Simulation summary

With DFT (r2SCAN), we obtain for an H atom (neighbours In at 1.75 Å (which has 3 O), In at 2.23 Å (6 O); nearest O at 2.38 and 2.46 Å) at interstitial H (charge -1; as H on metal; nearest metals In at 1.7 Å, In at 2.2 Å, In at 2.6 Å, In at 2.8 Å and In at 2.9 Å) in amorphous form of In2O3 (remark: such values missed their lab check, which had only other elements; a learned potential made the glass; usually not the lowest form at this charge) a ²H C_Q of 0.063 MHz and an EFG asymmetry parameter η of 0.11.

Calculations on Si-terminated tetragonal WSi2(112) with 14.5 O per nm² preadsorbed plus a further adsorbed O atom (surface cell area 1.24 nm²) with rev-vdW-DF2 (remark: this method missed its lab check on clean surfaces; the surface itself rearranges; the layer rearranges into a higher form than its reference, and a lower one may exist; the layer has a lower arrangement that the search missed; may include a further rebuilding of the surface) yield a formation energy (reference species: H2O(g), H2(g)) of -1.35 eV and a ΔE_ads relative to the clean surface (positive = weaker adsorption) of -0.40 eV.

Calculations on a Ga atom (with a share of the trapped electrons; neighbours O at 1.86, 1.92 and 1.96 Å; nearest metal Zn at 2.44 Å; 3.38 Å from the defect) at interstitial H (charge -1; as a hydroxyl; nearest metals Zn at 2.2 Å, Zn at 2.3 Å, Ga at 2.4 Å, Ga at 2.5 Å and Zn at 2.6 Å) in amorphous Ga-Zn oxide (Ga:Zn = 1:1) with DFT (r2SCAN) (remark: not checked against measurements; a learned potential made the glass; metals trap two of the electrons; includes a lasting rearrangement of the glass; without the cell's charged background, about 0.2 eV higher per unit of positive charge; with the core hole its sign may differ) yield a ΔEB(Ga 1s, initial state) with respect to the pristine-film Ga average of -0.09 eV and a Ga 1s BE shift (initial state only, same atom, defective minus pristine) of 0.07 eV.

With hybrid DFT (HSE06), we obtain for a chlorine interstitial in silicon-I (charge 0, spin 1/2, about C2 symmetry, nucleus: Si with 4 Si at 2.36 Å, 5.04 Å from the atom with the most spin, mean of 2 alike) (remark: the cell is far too small for this state; sensitive to the k-mesh; rough, as it's sensitive to the k-mesh; the isotropic part lacks core polarization) a ²⁹Si isotropic hf coupling (Axx + Ayy + Azz)/3 of -14.1 MHz and a ²⁹Si dipolar hyperfine coupling T (A∥ = a_iso + 2T) of -0.20 MHz.

Calculations on N-doped Pca2₁ HfO2 with N substituting on 3.12% of the anion sublattice and compensating O vacancies on 1.56% of O sites (film orientation: (001), biaxial strain: 0%, cell: Hf32O61N2) with DFT (PBEsol) (remark: not checked against measurements) yield a computed band gap (counting any defect levels) of 3.42 eV.

With HSE06-D3(BJ) on r2SCAN+rVV10 geometries, we obtain for a bilayer of GaSe-type Ga2SSe (Se-Ga-Ga-S from the bottom) on PtSe2 in AbC CbbC stacking (anion positions in capital letters, lowest plane first, strained to remove the lattice mismatch) (remark: not checked against measurements; rough at this method's coarser settings) an electrostatic potential difference (vacuum above minus vacuum below) of -165.6 mV.

Calculations on SiBr surface species on a Mo5Si3(110) slab with silicon termination with optB88-vdW//rev-vdW-DF2 (remark: the same calculation in rev-vdW-DF2 missed its lab check) yield an E_f [SiH4(g)/HBr(g)/H2(g) reference] of -1.50 eV.

With PBEsol ΔSCF on HSE06+D3(BJ) geometries, we obtain for an Al atom (bonded to 5 O at 1.83 to 1.99 Å; 1.8 Å from the defect's centre; 2.2 Å into the amorphous Al2O3 from the interface) at an O dangling bond (backed by one Al) (charge -1; 1.4 Å into the amorphous Al2O3 from the interface) in a stack of amorphous Al2O3 on single-layer WSe2 (remark: atoms' shifts narrowly missed their lab check; one small model of the interface; includes a wider rearrangement of the stack; a bond of the stack has broken; the frozen core made Al's shifts 12% off in test molecules) an Al 2p core-level shift relative to the same atom in the defect-free structure of 0.08 eV, an Al 2p core-level shift in the initial-state approximation, with respect to the same atom in the absence of the defect of 0.17 eV and a ΔEB^final(Al 2p), screening term only, vs. the same atom without the defect of -0.09 eV.